Computed values

With HSE, we obtain for a (110) thin film of Ta3W (thickness: approx. 9 Å) a N(E) within ~0.2 eV of E_F of 0.786 states/eV per atom. With AM05, we obtain for scandium-site sodium in hexagonal ScTe (P6_3/mmc) (site fraction 1/16) (remark: doubtful: it includes the strain energy of another functional's geometry) a ΔE_sub of 0.31 eV. With r²SCAN, we obtain for hexagonal lithium peroxide(11-20) surface (P-6m2) (d_slab = 6.2 Å) an ionization potential (IP) of 3.96 eV. Calculations on a neutral vacancy on the Cr sublattice (V_Cr) in tetragonal CrPd2Au (P4/mmm) (periodic cell with 32 atoms) with BEEF-vdW yield a N(E) within ~0.4 eV of E_F of 0.995 states/eV per atom, a spin polarization near E_F of 54.18 %, a total spin magnetic moment of the cell of 24.6 μB and a largest local spin magnetic moment μ_spin of 3.441 μB. With HISS, we obtain for tetragonal Fr4OCl2(100) surface (I4/mmm) (d_slab = 8.7 Å) (remark: doubtful: it includes the strain energy of another functional's geometry) a specific surface energy of 0.11 J m-2. Calculations on neutral Cu in an interstitial position (Cu_i) in monoclinic calcium diselenite (C2/c) (periodic cell with 32 atoms) with HSE yield a displacement d_max of the most displaced host atom of 1.260 angstrom. With r²SCAN, we obtain for tetragonal Tl2ZnSiTe4(100) surface (I-42m) (d_slab = 4.2 Å) a conduction band minimum below the vacuum level of 4.42 eV. With rev-vdW-DF2, we obtain for a substitutional Br impurity at the S site (Br_S) in tetragonal ordered FeS0.5Se0.5 (P4mm) (site fraction 1/8) a N(E) within ~0.4 eV of E_F of 1.188 states/eV per atom, a spin polarization near E_F of -12.84 %, a total spin magnetic moment of the cell of 43.71 μB and a largest local spin magnetic moment μ_spin of 2.748 μB. Calculations on tetragonal Sc6RuCo(100) surface (I4/mmm) (d_slab = 6.7 Å) with MACE-MPA-0 (machine-learned potential) yield a specific surface energy of 1.19 J m-2. Calculations on a substitutional As impurity at the P site (As_P) (6-fold site) in triclinic ordered InP0.5Sb0.5 (P-1) (site fraction 1/9) with LDA yield a N(E) within ~0.4 eV of E_F of 0.333 states/eV per atom. With SevenNet-l3i5 (machine-learned potential), we obtain for Ba3Pd2PtMn3Ga3 (Cm) a mean atomic volume of 25.3 A^3/atom. With r²SCAN, we obtain for monoclinic Ba2ThCu2Se5(010) surface (C2/m) (d_slab = 4.2 Å) an ionization potential (IP) of 4.54 eV. With r²SCAN, we obtain for W substituting for Nb in Ta2NbSi2 (P4/mbm) (1 in 6) a ΔE_sub of 0.92 eV. With BEEF-vdW, we obtain for a (10-10) thin film of Mg6MnGa2 (thickness: approx. 14 Å, indexing: ordered cell) (remark: not the ground state) a N(E) within ~0.2 eV of E_F of 0.598 states/eV per atom, a spin polarization near E_F of -35.78 % and a largest local spin magnetic moment μ_spin of 3.359 μB. Calculations on a neutral vacancy on the N sublattice (V_N) in hexagonal ScTiSnN (P63mc) (32 atoms per supercell, pure elements as reference) with HSE (remark: doubtful: it includes the strain energy of another functional's geometry) yield an energy of formation of 4.45 eV. With GGA-PBEsol, we obtain for Cd substituting for Cu in MgCu2SiS4 (Pmn21) (1 in 8) a ΔE_sub of 1.65 eV.